[r2SCAN meta-GGA] CaPbTi₂O₆ (P4/mmm) (remark: doubtful): m_h* (harmonic average over directions) = 1.383 m_e
[DFT (PBEsol)] ScTaO4 (P-4m2): m_h* (harmonic average over directions) = 1.186 m_e
[GLLB-SC] Pb₂MoWO₈ (I-4): m_h* (harmonic average over directions) = 1.448 m_e
[r2SCAN meta-GGA] Pb3HfTi2O9 (P4mm) (remark: doubtful: it relaxed to a cell whose proportions differ from the given one's by over 8%): m_h* (harmonic average over directions) = 0.543 m_e
[rev-vdW-DF2] beta-yttrium disilicate (C2/m) (remark: doubtful): m_h* (harmonic average over directions) = 2.552 m_e
[DFT (PBE)] indium monoselenide, 2D sheet, +1% uniaxial strain along a shortest lattice vector: m_h* (harmonic average over directions) = 0.675 m_e, strain energy E_s = 0.499 meV per atom, σ_2D (uniaxial, tensile positive) = 0.272 N/m
[PBE+D3(BJ)] W₄SSe₇ (P3m1), -1.2% biaxial strain in the (0001) plane: m_h* (harmonic average over directions) = 1.075 m_e, strain energy E_s = 4.484 meV per atom, half-trace of the in-plane stress tensor (compression negative) = -3.040 GPa
[DFT (PBE)] Ba2ScTaO6 (Pmm2), -1.5% uniaxial strain along [100] (remark: doubtful): m_h* (harmonic average over directions) = 1.700 m_e
[rev-vdW-DF2] GaSBr (Pmmn), on the lattice of CrSBr (remark: doubtful): m_h* (harmonic average over directions) = 0.613 m_e
[DFT (PBE)] Hf₂ZrSnO₈ (R3m): m_h* (harmonic average over directions) = 0.956 m_e
[DFT (PBE)] zinc orthostannate (Pbam), +1% biaxial strain in the (001) plane (remark: doubtful): m_h* (harmonic average over directions) = 5.214 m_e
[WC] ScPb₂NbO₆ (Amm2), -1% biaxial strain in the (001) plane: m_h* (harmonic average over directions) = 0.575 m_e